At the r2SCAN meta-GGA level, Li2RhAl (space group #216) (remark: not checked against measurements) shows an electron-phonon coupling constant λ of 0.295, a transport electron-phonon coupling constant λ_tr of 0.312 and a logarithmic average phonon energy ω_log of 19.8 meV.
According to HSE06 on r2SCAN geometries, an O atom (bonded to 1 In and 3 Zn; 4.00 Å from the defect) at an O vacancy holding one H (charge +1; as H on metal; the missing O was bonded to 1 Ga and 2 Zn; nearest metals Ga at 1.7 Å, Zn at 2.2 Å, Zn at 2.3 Å, Ga at 3.2 Å and Ga at 3.4 Å) in InGaZnO4 (amorphous) (remark: such values missed their lab check; a learned potential made the glass) has a quadrupole coupling C_Q of ¹⁷O of -2.62 MHz.
According to harmonic transition-state theory on RPBE//rev-vdW-DF2, acac_ad + HCOOH_ad → Hacac_ad + HCOO_ad on the (110) surface of Mo (Hacac: acetylacetone (enol), acac: acetylacetonate) has a log10 of the forward rate constant in s⁻¹ (200 °C, per site at unit coverages) of 6.9, a log10 of the forward rate constant in s⁻¹ (300 °C, per site at unit coverages) of 7.9, a log10 of the forward rate constant in s⁻¹ (400 °C, per site at unit coverages) of 8.5 and a log10 of the backward rate constant in s⁻¹ (300 °C, per site at unit coverages) of 10.0.
According to r2SCAN meta-GGA, an In atom (bonded to 5 O; 3.51 Å from the defect) (the higher in coupling of 2 such) at interstitial H (charge +1; as a hydroxyl; nearest metals In at 2.5 Å, In at 2.7 Å, Zn at 2.7 Å, In at 2.9 Å and In at 3.1 Å) in amorphous phase of In-Ga-Zn-O with 10:1:1 cation stoichiometry (remark: such values missed their lab check, which had only other elements; a learned potential made the glass) has a quadrupole coupling C_Q of ¹¹⁵In of 180 MHz and a field-gradient asymmetry η of 0.72.
At the r2SCAN meta-GGA level, an interface-adjacent O vacancy in the SiO2/4H-SiC(1-100) heterostructure (layer: amorphous SiO2, distance from interface 2: 4.6 Å, bonded atoms: 2 Si) (remark: one site in one model; not converged with the cell's size; the same calculation in HSE06 missed its lab check) shows a transition level above valence band of 4H-SiC (+2/+1) of 1.20 eV.
At the RPBE//rev-vdW-DF2 level, the surface reaction CCHCHC(CH)CHC(ads) + O(ads) → CCHCHC(C)CHC(ads) + OH(ads) on Rh(111) shows an activation barrier from the separately adsorbed reactants of 1.28 eV.
According to RPBE//rev-vdW-DF2, breakdown of RuO(CH3)F3 already adsorbed on ruthenium (0001) into RuOF3* and CH3* (remark: this method puts whole depositions too far uphill) has a reaction energy (each species adsorbed separately) of -0.58 eV.
According to rev-vdW-DF2//r2SCAN+rVV10, initially bare TiN(100), after replacing 8.4 N per nm² by 3 F each (surface unit cell of 0.71 nm²) (remark: a rebuilt layer, which a real surface needn't reach) has a work function of 4.80 eV and a change in work function from the unmodified surface of 1.62 eV.